Calculated properties

With r2SCAN+rVV10, we obtain for the reaction N2H4 → NHNH2* + H* (dissociative adsorption) on bare p(2×2) reconstruction of Ge(100), dimers buckled (cell cross-section 1.28 nm² parallel to the surface) a TS distance between the H and Ge atoms that become bonded of 1.70 Å, a TS distance between the N and Ge atoms that become bonded of 1.95 Å, a TS bond length of the H–N bond that is cleaved of 1.65 Å and a lower limit of the transition-state imaginary frequency of 915 cm-1.